Calculated properties

## (010) TiMoCo surface [Ima2, no. 46], 8.8 Å thick film
PBEsol results
specific surface energy: 2.9 J/m²